When rhombohedral ordered Hg₀.₅Zn₀.₅Te (11-20) [R3m, No. 160] (11.1-Å-thick slab) is calculated with PBEsol+D3, the electron affinity (EA) is 4.18 eV.
When a sheet of monoclinic Mo1 S1 Se1 [C2/m, No. 12] (2L) is calculated with LDA, the electron affinity (EA) is 4.33 eV.
When the (010) surface of Al2CO [Ima2] (7.8 Å film) is calculated with LDA, the electron affinity (EA) is 3.94 eV.
When zinc-blende CuBr (110) (10.1-Å-thick slab) is calculated with HSE06, the electron affinity (EA) is 3.64 eV.
When Al1 As1 (110) (10.1-Å-thick slab) is calculated with HSE06, the electron affinity (EA) is 4.35 eV. Experiment gives Al1 As1 (zincblende, F-43m) an electron affinity of 3.5 eV (298 K).
We ran r2SCAN on orthorhombic Al1 B2 N2 P1 (100) [Imm2, No. 44] (6.7-Å-thick slab) and found that its electron affinity (EA) is 4.05 eV.
When monoclinic La1 O4 Ta1 (110) [C2/m, No. 12] (7.7-Å-thick slab) is calculated with revPBE, the electron affinity (EA) is 1.70 eV.
When monoclinic Ge1 N2 O1 Si1 (100) [P2₁, No. 4] (9.6-Å-thick slab) is calculated with WC, the electron affinity (EA) is 3.72 eV.
We ran PBE on rhombohedral In1 O4 Sc1 Zn1 (11-20) [R3m, No. 160] (6.9-Å-thick slab) and found that its electron affinity (EA) is 3.75 eV.
When monoclinic Ag1 P1 S3 (110) [C2/m, No. 12] (11.3-Å-thick slab) is calculated with HSE06@PBE, the electron affinity (EA) is 3.87 eV.
We ran PBEsol+D3(BJ) on a sheet of Mg2CaCl6 [C2/m] (2 layers) and found that its electron affinity (EA) is 3.02 eV.
We ran PBEsol on a sheet of ScBiSb2Te6 (remark: doubtful) and found that its electron affinity (EA) is 4.54 eV.